{"compound": "Si2 Y1", "space_group": "P6/mmm, hexagonal", "method": "r2SCAN, harmonic", "r2SCAN frequency of the lowest optical mode at Γ (negative values denote imaginary frequencies) [cm⁻¹]": 119, "largest vibrational wavenumber at the Brillouin-zone centre (r2SCAN, LO shift omitted) [cm⁻¹]": 415, "lowest cell-doubling phonon frequency (r2SCAN, negative if imaginary) [cm⁻¹]": 61, "maximum phonon wavenumber at the r2SCAN level [cm⁻¹]": 436}
{"compound": "KBi", "space_group": "Pmma", "system": "wavelength: 1550, thickness: 10", "method": "r2SCAN", "CIE a*": -1, "b*": 1, "CIE 1976 a,b chroma": 1, "flat-surface solar absorptance [%]": 53, "T_vis (daylight, 10 nm thick film) [%]": 41, "width of the spectral range with hyperbolic behavior [eV]": 0.93}
{"compound": "Sr2ScNbO6", "space_group": "P21/c", "method": "r2SCAN", "net magnetization [μB/atom]": 0.00}
{"compound": "In1 O3 Rh1", "space_group": "Pnma, orthorhombic", "method": "r2SCAN", "calculated band-gap energy [eV]": 0.92}
{"compound": "Ca1 Cu2 S2", "space_group": "P3̄m1, trigonal", "method": "HSE06", "calculated direct band gap [eV]": 2.48}
{"compound": "B1 I1 O6 Pb2", "space_group": "P3, trigonal", "method": "HSE06", "calculated band-gap energy [eV]": 3.66}
{"compound": "S3 V1", "space_group": "P2₁/m, monoclinic", "method": "r2SCAN", "formation enthalpy [eV per atom]": -0.76}
{"compound": "Ir2 Y1", "space_group": "P6₃/mmc, hexagonal", "method": "r2SCAN", "energy above the convex hull of competing phases [meV atom⁻¹]": -151, "Fermi-level density of states [per eV per atom]": 0.23}
{"compound": "Au1 Cu1 Pt2", "space_group": "R3̄m, rhombohedral", "method": "r2SCAN", "net magnetization [μB/atom]": 0.00}
{"compound": "CsY(CO3)2", "space_group": "R-3m", "method": "HSE06", "ε(0)": 7.1}
{"compound": "Cs1 F4 Se1 Ta1", "space_group": "P4/m, tetragonal", "method": "r2SCAN+rVV10", "formation enthalpy [eV per atom]": -2.90}
{"compound": "Be1 Te2 Zn1", "space_group": "I4̄2d, tetragonal", "method": "r2SCAN, averaged at 300 K", "average effective mass of holes [m0]": 0.477}
{"compound": "SrLa4Ti4O15", "space_group": "P321", "method": "PBEsol, of the electrons alone, at long wavelengths", "refr. index": 2.488, "Δn": 0.103}
{"compound": "H6 La1 Ni2", "space_group": "P6/mmm, hexagonal", "method": "r2SCAN", "ρ [g/cm^3]": 5.79, "energy above the convex hull of competing phases [meV atom⁻¹]": -91, "cohesive energy [eV per atom]": 3.49, "Fermi-level density of states [per eV per atom]": 0.09}
{"compound": "CuCoMn2O6", "space_group": "R3", "method": "r2SCAN+U", "volume per atom [Å³/atom]": 9.6}
{"compound": "LaSn2", "space_group": "Cmmm", "method": "PBEsol", "net magnetization [μB/atom]": 0.00}
{"compound": "Ga2AlN3", "space_group": "Pmn21", "method": "a calculation of effective masses (r2SCAN on HSE06's structure, without spin-orbit coupling)", "smallest principal effective mass of holes [m0]": 0.32, "hole effective mass in the heaviest direction [m0]": 23.42, "separation ΔE between the top valence band and the next lower band at the hole band edge [eV]": 0.43, "closest approach in energy of the next band to the lowest conduction band in the vicinity of the CBM [eV]": 0.81, "closest approach in energy of the top valence band to the next lower band around the VBM [eV]": 0.12}
{"compound": "B3 Hf1 Mo2", "space_group": "Cmcm, orthorhombic", "method": "r2SCAN", "flat-surface solar absorptance [%]": 43, "−ε1/ε2 at 633 nm": 0.00, "R(633 nm) [%]": 56, "ΔR between polarizations at 633 nm [points]": 7, "plasma frequency anisotropy ωp,mid/ωp,max along the principal axes": 0.90}
{"compound": "Cu2ZrS3", "space_group": "Pmma", "method": "r2SCAN", "formation enthalpy [eV per atom]": -0.98}
{"compound": "Ni4Be3Si3", "space_group": "P-3m1", "method": "PBEsol", "net magnetization [μB/atom]": 0.00}
{"compound": "V6IrGa", "space_group": "Pm-3", "method": "r2SCAN", "net magnetization [μB/atom]": 0.00}
{"compound": "α-ZrNCl", "space_group": "Pmmn", "method": "rev-vdW-DF2", "ρ [g/cm^3]": 3.93, "energy above the convex hull of competing phases [meV atom⁻¹]": 56}
{"compound": "GaSe", "space_group": "P-3m1", "method": "r2SCAN+rVV10", "calculated EP at the smallest direct gap [eV]": 2.49}
{"compound": "Cs1 F1 I2 O5", "space_group": "Cm, monoclinic", "method": "r2SCAN+rVV10", "net magnetization [μB/atom]": 0.00}
{"compound": "Cu2Al2Se3S", "space_group": "C2", "method": "r2SCAN", "remark": "without LO-TO splitting", "highest-frequency Γ mode without LO–TO splitting [cm⁻¹]": 411}
{"compound": "Pb2 Po1 Se1", "space_group": "R3̄m, rhombohedral", "method": "r2SCAN", "high-frequency dielectric constant ε∞": 23.82, "min ω_opt(Γ) [cm⁻¹]": -16, "highest Γ-point phonon frequency including LO–TO splitting [cm⁻¹]": 128, "mean Born dynamical charge on Pb [e]": 5.61, "greatest of the three principal refractive indices": 4.92}
{"compound": "Ru1 Sc3 Te2 Y3", "space_group": "P6̄2m, hexagonal", "method": "PBE, from the Fermi surface", "mean plasma frequency [eV]": 1.67}
{"compound": "Fe2P-type BaCl₂", "method": "r2SCAN", "maximum thickness-mode coupling k_t² for longitudinal bulk acoustic waves [%]": 4.1, "maximum longitudinal piezoelectric strain coefficient [pC/N]": 16.6, "maximum longitudinal piezoelectric constant e33 [C/m²]": 0.47, "maximum e31,f [C/m²]": 0.71, "maximum longitudinal piezoelectric voltage coefficient [mV m/N]": 162.9, "highest thin-film figure of merit for energy harvesting (e31,f²/ε) [GPa]": 5.6}
{"compound": "Cd5 Pt1 Th3", "space_group": "P6̄, hexagonal", "method": "r2SCAN, from the Fermi surface", "mean plasma frequency [eV]": 2.46}
{"compound": "antiperovskite Ho₃InN", "method": "r2SCAN", "formation enthalpy [eV per atom]": -1.20}
{"compound": "Ca1 In1 N1", "space_group": "Cmcm, orthorhombic", "method": "r2SCAN+rVV10, from the Fermi surface", "mean plasma frequency [eV]": 1.81}
{"compound": "La2CdS4", "space_group": "I-42d", "method": "HSE06 with spin-orbit coupling", "difference between the direct and fundamental band gaps (HSE06+SOC) [eV]": 0.00, "HSE06 energy gap without minus with spin-orbit interaction [eV]": 0.06}